First-principles data

[vdW-DF-cx] Ba2Sb3AsBi2 [P1] (remark: doubtful: it includes the strain energy of another functional's geometry): ΔH_mix relative to BaAs2Bi (C2/m) and BaSb2Bi (C2/m) = 4.918 meV per atom